Computed values

According to SevenNet-0 (machine-learned potential), Sr6CN2Te [P4/mmm] has a shear modulus (Hill average) of 22.59 GPa, a Young's modulus (Hill average) of 57.17 GPa, an elastic constant C11 of 80.66 GPa, an elastic constant C12 of 23.35 GPa, an elastic constant C13 of 17.05 GPa and an elastic constant C33 of 88.95 GPa.

At the PBE level, Bi2Se [P-3m1] (+3% equibiaxial strain in (10-10)) shows a volume of 32.9 Å³/atom.

At the PBEsol level, Al2CdCGe [P3m1] (in the unit cell of MgAl2CGe) shows a density of states within about 0.2 eV of the Fermi level of 0.219 states/eV per atom.

At the LDA level, FeSr2I6 [Fm-3m] shows a volume of 31.6 Å³/atom.

According to r2SCAN, In2Ga3AlAs6 [P1] (+1.2% biaxial strain in the (001) plane) has a mean electron mass of 0.05 m_e.

According to HSE06, SrPbAsI [Pmm2] (at 1 GPa) has a theoretical band gap of 0.65 eV.

According to PBE, PbFCl [P6_3/mmc] (uniaxial strain ∥ [0001]: +1%, transverse dimensions constant) has a mean electronic relative permittivity of 4.505, a long-wavelength refractive index (mean over directions) of 2.122 and a birefringence (extraordinary less ordinary index) of 0.004. Experiment gives unstrained PbFCl (matlockite, P4/nmm) a refractive index of 2.1 (at 589 nm).

According to PBEsol, WC-type MoN [P-6m2] (+2.4% biaxial strain in the (0001) plane, other dimensions held) has a lowest optical phonon at the zone centre (negative if imaginary) of 443.9 cm⁻¹.